Calculated properties

GFN1-xTB (tight binding) run on AlB3N4 (space group Cm) (remark: doubtful: it relaxed to a cell whose proportions differ from the given one's by over 8%) finished: volume per atom = 9.4 Å³/atom
DFT (r2SCAN) run on MnP (space group Cmcm) finished: minimum optical phonon frequency ω_min at the Γ point (imaginary modes negative) = -128.1 cm⁻¹